Calculated properties

- barium ditelluride in I4/mcm, +1% isotropic strain within the (001) plane: PBEsol lowest Γ-point phonon frequency excluding acoustic modes (imaginary reported as negative) -29.45 cm⁻¹
- CsYCd8 in C2/m: PET-OMat-S (machine-learned potential) lowest Γ-point phonon frequency excluding acoustic modes (imaginary reported as negative) 23.39 cm⁻¹
- beta-tin(IV) nitride: revPBE lowest Γ-point phonon frequency excluding acoustic modes (imaginary reported as negative) -82.27 cm⁻¹
- TiSTe, atomically thin sheet, both in-plane lattice constants changed by -1%: PBE lowest Γ-point phonon frequency excluding acoustic modes (imaginary reported as negative) 115.3 cm⁻¹